Computed values

Sr2AgB2S6 (C2/m) was studied in PET-OMAD-S (machine-learned potential), where its energy of formation equals -0.98 eV per atom.
Within AM05, a neutral Ag antisite on the Pt site (6-fold site) in platinum silver selenide (Pt2AgSe3) (P-3m1) (36-atom simulation cell, with respect to the elemental phases) (remark: doubtful: it includes the strain energy of another functional's geometry) is found to have a defect formation energy of 0.70 eV.
Within PBEsol, Ca3Au3PSb2 (P-62m) is found to have a shear modulus (Hill average) of 30.89 GPa, a Young's modulus (Hill average) of 81.14 GPa, an elastic constant C11 of 120.2 GPa, an elastic constant C12 of 58.76 GPa, an elastic constant C13 of 49.49 GPa and an elastic constant C33 of 100.6 GPa.
A neutral Po vacancy in Fr2PoCl4Br2 (I4/mmm) (36-atom cell) was studied in r2SCAN (remark: doubtful: the cell's symmetry or starting geometry may have kept it from a lower structure), where its net spin moment of the cell equals 1.999 μB and its largest spin moment on one atom equals 0.303 μB.